Calculations on monoclinic In2Te5 (C2/m) with HSE06+D3 yield a lattice constant a of 13.86 Å, a lattice constant b of 4.312 Å, a lattice constant c of 10.11 Å, a density of 5.814 g/cm³, a mean distance to the nearest neighbour of 2.804 Å and a β of the conventional cell of 124.9 °.

Calculations on N substituting for O in BaCuO2 (P4/mmm) (1 in 16) with r2SCAN yield a lattice constant a of 3.964 Å, a lattice constant c of 3.853 Å, a mean distance from the doped site to its 2 nearest neighbours of 1.906 Å and a change in volume per atom of 0.452 %.

Calculations on Sn substituting for Pt in PtIn2 (Fm-3m) (25% Sn) with r2SCAN yield a lattice constant a of 6.545 Å, a mean distance from the doped site to its 8 nearest neighbours of 2.974 Å and a change in volume per atom of 6.726 %.

Calculations on an Al substitutional on Ge (Al_Ge) in orthorhombic TiGeO4 (Cmmm) (1 in 4) with r2SCAN yield a lattice constant a of 6.385 Å, a lattice constant b of 6.397 Å, a lattice constant c of 2.898 Å, a mean distance from the doped site to its 6 nearest neighbours of 1.913 Å and a change in volume per atom of -0.218 %.

Calculations on tetragonal CaIrCoSi2 (I-4m2) with r2SCAN yield a lattice constant a of 3.979 Å and a lattice constant c of 9.985 Å.

With r2SCAN, we obtain for hexagonal La2Se2HF (P-6m2) a lattice constant a of 4.182 Å and a lattice constant c of 8.150 Å.

Calculations on chalcopyrite CdSiSb2 with r2SCAN yield a lattice constant a of 6.393 Å and a lattice constant c of 11.88 Å.

With PBEsol, we obtain for tetragonal Hf3TaRu2 (P4/mmm) a lattice constant a of 3.205 Å and a lattice constant c of 10.20 Å.